First-principles data

1. V2SeS3 [Pm]: r2SCAN + SOC m_orb(Se) for M ∥ b 0.011 μB, Se orbital magnetic moment (spin quantization axis along [1 0 0.47]) 0.010 μB